Within DFT-PBE, a neutral Ti vacancy (V_Ti) in Ti3Zn3N in Fd-3m, #227 (28-atom cell) is found to have a DOS within ~0.4 eV of EF of 0.660 states/eV per atom.
Within DFT-PBEsol, Co2NiSi6 in P-3m1, #164 is found to have a DOS within ~0.4 eV of EF of 0.227 states/eV per atom.